the reaction Ru(acac)(CO)* → Ru(acac)* + CO* on Ru(10-15) (acac: acetylacetonate) was studied in RPBE//rev-vdW-DF2 (remark: this method puts whole depositions too far uphill), where its ΔE of reaction with adsorbates at infinite separation equals 0.19 eV. the reaction C2H6* → 2 CH3* on Si/Ti-terminated C54-TiSi2(131) (axes a < b < c) was studied in optB88-vdW//rev-vdW-DF2 (remark: not checked against measurements), where its ΔE of reaction with adsorbates at infinite separation equals 0.13 eV. the reaction Si2Cl6* → SiCl2SiCl3* + Cl* on Si-terminated hexagonal MoSi2(10-11) was studied in r2SCAN+rVV10//rev-vdW-DF2 (remark: not checked against measurements), where its ΔE of reaction with adsorbates at infinite separation equals -0.96 eV. The reaction MoCl5 → MoCl4* + Cl* at a full inhibitor layer of diethyl disulfide (bound by Et2S2 → 2 C2H5S*; 2.6 per nm²), less one molecule per cell, on clean (110) surface of molybdenum (supercell area of 1.54 nm²) was studied in rev-vdW-DF2//r2SCAN+rVV10 (remark: not checked against measurements; the inhibitors move aside, over an unknown barrier), where its reaction energy with the products still adsorbed, referenced to the separated reactants equals -6.25 eV. The reaction SiHCl* → SiCl* + H* (decomposition of an adsorbed fragment; the group's H moves to a surface Si atom that is two bonds from its site) bridging the two atoms of one dimer (Si and Si) on Si(001)-(2×1) with no spectator adsorbates around the reaction site (surface supercell of 2.36 nm²) was studied in HSE06-D3(BJ)//r2SCAN+rVV10 (remark: not checked against measurements; the path was followed in a higher electronic state), where its energy change of the reaction equals 0.00 eV. Within HSE06-D3(BJ)//r2SCAN+rVV10 with a ωB97M-V cluster correction, the reaction O-Si(OEt)3* + H → O-Si(OEt)2(OCHMe)* + H2 (hydrogen abstraction by a radical; following O-H* + Si(OEt)4 → O-Si(OEt)3* + EtOH; the grafted Si is bonded to one O of the surface) on OH-terminated α-cristobalite SiO2(101) with 4.9 OH nm⁻² as single silanols (simulation cell of area 1.63 nm²) (remark: not checked against measurements) is found to have a reaction energy with reactants and products at infinite separation of -0.19 eV, a ΔE (separated reactants → adsorbed products, before desorption) of -0.24 eV and an energy cost of releasing the product molecule from the surface into the gas phase of 0.05 eV. Within rev-vdW-DF2, the decomposition of chemisorbed or physisorbed CH3N(CH3)CH2CH2NCH3 to surface-bound CH3N(CH3)CH2CH2NCH2 and H on Ni/Si-terminated NiSi(111) (remark: not checked against measurements) is found to have a ΔE of reaction with adsorbates at infinite separation of -0.25 eV. Within rev-vdW-DF2, the reaction AlH2(N(CH3)3)* → AlH2* + N(CH3)3* on Rh(111) (remark: this method puts whole depositions too far uphill; a bond is so stretched that an adsorbate may be little more than its pieces) is found to have a ΔE of reaction with adsorbates at infinite separation of 0.38 eV. *CH3C(O)O + *O → *CH2C(O)O + *OH on Ir(111) was studied in optB88-vdW//rev-vdW-DF2 (remark: not checked against measurements), where its ΔE of reaction with adsorbates at infinite separation equals 0.74 eV.